Computed values

Ni2Ge (P21/m) by GGA-PBEsol → shear modulus μ 60 GPa, E-modulus 161 GPa
Ga10Pt2Ni3 (P4/mbm) by r²SCAN → shear modulus μ 56 GPa, E-modulus 147 GPa
W3TeSe5 (Cm) by r2SCAN+rVV10 → shear modulus μ 33 GPa, E-modulus 81 GPa
CaO (P63/mmc) by r²SCAN → shear modulus μ 36 GPa, E-modulus 96 GPa [measured: CaO (Fm-3m): Young's modulus = 181 GPa (polycrystal, 273 K); CaO (rock salt, Fm-3m): shear modulus = 74 GPa (273 K, Hill average of single-crystal constants, ultrasonic pulse)]
MoTaB2 (C2/m) by GGA-PBEsol → shear modulus μ 206 GPa, E-modulus 507 GPa
Pd13Ir3Sb16 (P2/m) by r²SCAN → shear modulus μ 35 GPa, E-modulus 95 GPa
Al6Tl4SiO13 (I-4c2) by r²SCAN → shear modulus μ 24 GPa, E-modulus 60 GPa
VTi4N5 (C2/m) by r²SCAN → shear modulus μ 196 GPa, E-modulus 478 GPa
Zr2Hf6Si7S3 (Cmcm) by r²SCAN → shear modulus μ 91 GPa, E-modulus 223 GPa
Sc4AsS3 (I4/mmm) by r2SCAN+rVV10 → shear modulus μ 64 GPa, E-modulus 159 GPa
ScInSnS3 (P21/m) by r2SCAN+rVV10 → shear modulus μ 16 GPa, E-modulus 41 GPa
TlFeCO6Se (P31c) by r2SCAN+U+rVV10 → shear modulus μ 23 GPa, E-modulus 60 GPa